First-principles data

[PBEsol (partly with r2SCAN force constants) + T-matrix and Boltzmann transport] diamond cubic elemental silicon [Fd3̄m], substitutional Bi impurity, q = +1, no scattering by free electrons or holes (remark: the same calculation in r2SCAN missed its lab check on dopants that give free carriers; from a small supercell, whose images affect the defect strongly): threshold defect concentration (lowering the lattice thermal conductivity at 300 K by 10%) = 1.3e+18 cm⁻³, threshold defect concentration (lowering the lattice thermal conductivity at 300 K by 50%) = 5e+19 cm⁻³
[RPBE//rev-vdW-DF2] AlH₃ adsorbate on the Al/Sc-terminated Al₃Sc(111) facet (remark: the same calculation in rev-vdW-DF2 missed its lab check on binding energies; some starts fell apart, so it may be short-lived): harmonic free energy of adsorption at 10 Pa (200 °C) = -0.26 eV, harmonic free energy of adsorption at 10 Pa (300 °C) = -0.02 eV, harmonic free energy of adsorption at 10 Pa (400 °C) = 0.21 eV
[RPBE ΔSCF on r2SCAN+rVV10 geometries] bare Cu(111), N atom (bonded to 2 H and N, and to Cu of the surface; one of 2 alike) of intact adsorbed N2H4, coverage 1.14 per nm²: core-level N 1s binding energy (from the Fermi level, calibrated to one measured line) = 400.89 eV
[RPBE on rescaled r2SCAN geometries] titanium disilicide [Fddd], freestanding 1.7-nm-thick (001)-oriented thin film, a < b < c setting, 8 atomic layers thick, ordered F adlayer on the top surface at 5.1 atoms/nm², T = 300 K, transport along [11̄0] (remark: not checked against measurements): ballistic conductance per width (Fermi level shifted by -0.2 eV) = 10.8 G₀/nm, ballistic conductance per width (Fermi level shifted by -0.1 eV) = 9.84 G₀/nm, ballistic conductance per width (Fermi level shifted by +0.1 eV) = 9.51 G₀/nm, ballistic conductance per width (Fermi level shifted by +0.2 eV) = 9.93 G₀/nm
[optB88-vdW//rev-vdW-DF2] surface reaction C₂H₂(a) → CHC(a) + H(a) on the Si termination of hexagonal MoSi₂(101̄1) (remark: the same calculation in rev-vdW-DF2 missed its lab check): activation barrier from the adsorbed reactant = 1.50 eV, energy of the transition state relative to the gas-phase reactant = -1.17 eV
[ωB97M-V//ωB97X-D3(BJ)] gas-phase ion-pair formation e⁻ + Si(OMe)3(StBu) → Si(OMe)2(StBu)⁺ + OCH3⁻ + e⁻ (remark: not checked against measurements): thermochemical threshold energy at 0 K = 9.40 eV
[r²SCAN] amorphous InGaZnO₄ generated with a cooling rate of 270 K/ps, In atom (bonded to 5 O; to 6 O without the defect; 2.37 Å from the defect) at an O vacancy (charge +2; the missing O was bonded to 2 In and 2 Zn; nearest metals In at 2.4 Å, Zn at 2.4 Å, In at 2.4 Å, Zn at 2.5 Å and Zn at 3.2 Å) (remark: such values missed their lab check, which had only other elements; a learned potential made the glass; the sign means little, as η is near 1): quadrupole coupling C_Q of ¹¹⁵In = -189 MHz, field-gradient asymmetry η = 1
[r2SCAN ΔSCF on r2SCAN+rVV10 geometries] hydroxyl-covered wurtzite-type ZnO(0001) bearing 5.6 bridge-bonded OH groups per square nanometer, surface O atom (bonded to Zn, and to Zr of the adsorbate; 0.5 Å above the adsorbate-free surface's top heavy atom) beside the adsorbed product of the step O-H* + ZrCl4 → O-ZrCl3* + HCl, adsorption density 0.92 nm⁻² (remark: its lab check passed, but had no case like this; the slab has an unscreened polarization field; the slab's own field lowers the top's lines by roughly 0.2 eV against the substrate's; the product may have lower forms): core-level O 1s binding energy (from the vacuum level of the adsorbate-free surface, calibrated to one measured line) = 532.85 eV, core-level O 1s binding-energy shift (relative to the substrate's own line) = -0.43 eV, initial-state part of the O 1s shift (relative to the substrate's own line) = -0.61 eV
[LAK + Boltzmann transport with a constant mean free path] BiPtSe [P213], r2SCAN structure (remark: not checked against measurements): transverse orbital magnetoresistance Δρ/ρ (averaged over three axes, with field times mean free path at 100 T nm) = 1.4 %, transverse orbital magnetoresistance Δρ/ρ (averaged over three axes, with field times mean free path at 1000 T nm) = 50 %, longitudinal orbital magnetoresistance Δρ/ρ (averaged over three axes, with field times mean free path at 100 T nm) = 0.75 %, longitudinal orbital magnetoresistance Δρ/ρ (averaged over three axes, with field times mean free path at 1000 T nm) = 26 %
[r2SCAN on r2SCAN+rVV10 geometries] a free-standing (112) film of 8 cation layers cut from tetragonal (P42/nmc) HfO2, indexed on a 3.6 × 3.6 × 5.2 Å cell, with 2 H2O taken up on each face per 36 Å² cell (remark: the same calculation in r2SCAN+rVV10 missed its lab check; it may have no barrier to the lower form; only metastable): surface energy (mean of both faces, relative to the crystal and free H2O at 0 K) = 0.24 J/m2, energy change from the bare film (per H2O taken up, negative if favorable) = -1.807 eV
[HSE06-D3(BJ)//r2SCAN+rVV10] ScF3(100) at its fivefold site, reaction ScBr* + 2 F* → Sc vacancy + ScF2Br(g) at a top Sc atom (originally bonded to 5 F), 1.62 nm² cell (remark: not checked against measurements; the vacancy's form may be peculiar to r2SCAN+rVV10): desorption energy of the etch product = 5.91 eV
[r²SCAN] interstitial H in amorphous Ga-Zn oxide (Ga:Zn = 1:5), charge -1, with H bonded to Zn at 1.68 Å, Zn at 1.78 Å, and 2.67 Å from the nearest O (remark: a learned potential made the glass; this method's wavenumbers just missed their lab check): highest harmonic wavenumber of H = 1343 cm-1, Bader charge of H = -0.43 e